GGA-PBEsol predicts that NbTiSi4 (space group No. 12) has a lowest Γ-point phonon frequency excluding acoustic modes (imaginary reported as negative) of 164.2 1/cm.
r2SCAN meta-GGA gives In4P3As (space group No. 156) a lowest Γ-point phonon frequency excluding acoustic modes (imaginary reported as negative) of 40.48 1/cm, a mean κ_lat (T = 300 K) of 36.39 W/m-K, a κph(300 K) perpendicular to the c axis of 38.65 W/m-K, a lattice thermal conductivity parallel to c (300 K) of 31.87 W/m-K and a lattice thermal conductivity (κxx + κyy + κzz)/3 at 300 K with one isotope per element of 36.52 W/m-K.
PET-OMat-S+D3(BJ) (machine-learned potential) predicts that SbN9 (space group No. 148) (at a pressure of 6 GPa) has a lowest Γ-point phonon frequency excluding acoustic modes (imaginary reported as negative) of 63.91 1/cm.
HSE06 hybrid DFT predicts that SrMgS2O8 (space group No. 148) (+3% equibiaxial strain in (0001), other strain components zero) has a lowest Γ-point phonon frequency excluding acoustic modes (imaginary reported as negative) of 39.58 1/cm.
GGA-PBEsol predicts that Ba4SiGeO8 (space group Pmn21) (at 16 GPa) has a lowest Γ-point phonon frequency excluding acoustic modes (imaginary reported as negative) of 69.88 1/cm.
GGA-PBEsol predicts that TaVTi4Ga2 (space group No. 139) (under biaxial strain of +1% in the (001) plane) has a lowest Γ-point phonon frequency excluding acoustic modes (imaginary reported as negative) of 69.94 1/cm.
GGA-PBEsol predicts that KNaPb2Br6 (space group No. 146) (+0.8% [1-100] uniaxial strain) has a lowest Γ-point phonon frequency excluding acoustic modes (imaginary reported as negative) of 36.99 1/cm, a mean electronic dielectric constant ε∞ of 4.248 and a mean long-wavelength refractive index of 2.061.
GGA-PBEsol predicts that BiNbO4 (space group No. 36) has a lowest Γ-point phonon frequency excluding acoustic modes (imaginary reported as negative) of -86.82 1/cm, a mean electronic dielectric constant ε∞ of 6.606 and a mean long-wavelength refractive index of 2.570.
r2SCAN meta-GGA predicts that Rb4RhO4 (space group C2/m) has a lowest Γ-point phonon frequency excluding acoustic modes (imaginary reported as negative) of 73.56 1/cm.
HSE06 hybrid DFT gives Mg2AsP7 (space group No. 1) (under biaxial strain of +2% in the (001) plane) a lowest Γ-point phonon frequency excluding acoustic modes (imaginary reported as negative) of 95.73 1/cm.
DFT-LDA gives CdZn2HgSeTe3 (space group Cm) (+2% biaxial strain in the (001) plane) a lowest Γ-point phonon frequency excluding acoustic modes (imaginary reported as negative) of 29.84 1/cm.
HSE06 hybrid DFT predicts that InGa6P5As2 (space group No. 160) (-0.75% [11-20] uniaxial strain) has a lowest Γ-point phonon frequency excluding acoustic modes (imaginary reported as negative) of 37.28 1/cm.
GGA-PBEsol gives TiNbPtAl3 (space group Amm2) a lowest Γ-point phonon frequency excluding acoustic modes (imaginary reported as negative) of 121.4 1/cm.
GGA-PBEsol gives Ti2Pt3 (space group No. 139) a lowest Γ-point phonon frequency excluding acoustic modes (imaginary reported as negative) of 68.43 1/cm.
GGA-PBEsol predicts that WZrTi2N4 (space group Pmm2) has a lowest Γ-point phonon frequency excluding acoustic modes (imaginary reported as negative) of 160.5 1/cm, a λep of 0.421 and a mean free path le of conduction electrons at 300 K of 4.646 nm.
PET-OMAD-S (machine-learned potential) gives Ga5P4Sb (space group No. 119) (cell parameters taken from In5P4Sb) a lowest Γ-point phonon frequency excluding acoustic modes (imaginary reported as negative) of 55.56 1/cm.
GGA-PBEsol predicts that RbKAuBi (space group No. 11) has a lowest Γ-point phonon frequency excluding acoustic modes (imaginary reported as negative) of 18.41 1/cm.
GGA-PBEsol predicts that CaNiC2 (space group Amm2) has a lowest Γ-point phonon frequency excluding acoustic modes (imaginary reported as negative) of 213.7 1/cm.
r2SCAN meta-GGA gives Zn8Al (space group No. 139) a lowest Γ-point phonon frequency excluding acoustic modes (imaginary reported as negative) of 78.67 1/cm.
HISS+SOC gives D022 TaAl3 (space group No. 139) (under biaxial strain of +1% in the (001) plane) a lowest Γ-point phonon frequency excluding acoustic modes (imaginary reported as negative) of 168.8 1/cm.
PET-OMAD-S (machine-learned potential) predicts that B20 NiSi (space group P213) has a lowest Γ-point phonon frequency excluding acoustic modes (imaginary reported as negative) of 118.2 1/cm.
r2SCAN+rVV10 predicts that In2GeSb2Te7 (space group P-3m1) has a lowest Γ-point phonon frequency excluding acoustic modes (imaginary reported as negative) of -49.83 1/cm.
r2SCAN meta-GGA gives Sc2HfAu (space group P4/mmm) (on the lattice of Sc2HfCu) a lowest Γ-point phonon frequency excluding acoustic modes (imaginary reported as negative) of 85.92 1/cm.
PET-MAD-S 1.6+D3(BJ) (machine-learned potential) gives ZnTe (space group No. 136) a lowest Γ-point phonon frequency excluding acoustic modes (imaginary reported as negative) of 18.98 1/cm.
MACE-MPA-0 (machine-learned potential) gives Ru2Si (space group No. 225) a lowest Γ-point phonon frequency excluding acoustic modes (imaginary reported as negative) of 122.3 1/cm.
PET-OMAD-S (machine-learned potential) gives CsAgAsCl6 (space group No. 5) (+1% [001] uniaxial strain) a lowest Γ-point phonon frequency excluding acoustic modes (imaginary reported as negative) of 29.56 1/cm.
PET-OMat-S+D3(BJ) (machine-learned potential) gives Ga5AlN2P4 (space group No. 156) (under biaxial strain of +0.8% in the (11-20) plane) a lowest Γ-point phonon frequency excluding acoustic modes (imaginary reported as negative) of 48.49 1/cm.
r2SCAN meta-GGA predicts that RbLiMgCl4 (space group No. 107) has a lowest Γ-point phonon frequency excluding acoustic modes (imaginary reported as negative) of -159.4 1/cm, a mean electronic dielectric constant ε∞ of 2.434, a mean long-wavelength refractive index of 1.560 and an optical anisotropy Δn (ne − no) of -0.017.
rVV10 gives Hf2TiSSe5 (space group No. 8) (at a pressure of 1.5 GPa) a lowest Γ-point phonon frequency excluding acoustic modes (imaginary reported as negative) of -74.35 1/cm.
r2SCAN meta-GGA gives VZrCN (space group No. 160) a lowest Γ-point phonon frequency excluding acoustic modes (imaginary reported as negative) of 159.1 1/cm.
PET-OMAD-S+D3(BJ) (machine-learned potential) gives WMo3Se8 (space group No. 187) (+0.75% [11-20] uniaxial strain) a lowest Γ-point phonon frequency excluding acoustic modes (imaginary reported as negative) of 21.64 1/cm.
rVV10 predicts that AlSeF (space group No. 12) has a lowest Γ-point phonon frequency excluding acoustic modes (imaginary reported as negative) of 33.36 1/cm.